formula	system	functional	remark	lower limit of log10 of the uptake rate on bare Si over that on dried SiO2 (400 °C)	lower limit of log10 of the uptake rate on bare Si over that on dried SiO2 (500 °C)	lower limit of log10 of the uptake rate on bare Si over that on dried SiO2 (600 °C)	upper limit of log10 of the uptake rate on bare Si over that on dried SiO2 (400 °C)	upper limit of log10 of the uptake rate on bare Si over that on dried SiO2 (500 °C)	upper limit of log10 of the uptake rate on bare Si over that on dried SiO2 (600 °C)
bare Si(100), with buckled dimers (p(2×2)) versus dried amorphous SiO2, with strained, exposed Si and 1.4 free OH per nm²	initial uptake of SiCl4 with no inhibitor, precursor pressure of 10 Pa	transition-state theory on rev-vdW-DF2//r²SCAN+rVV10 (no better than guessing on published processes)	this method missed its lab check on sticking probabilities; first steps on ideal surfaces, not a film's selectivity; one patch of a glass that a learned potential made; the limits are for a further step that takes 1 s or no time; the slab has a lower form; this approach missed its lab check on selectivity; uptake on bare Si may be too low	2.9	2.4	1.1	5.0	4.7	4.5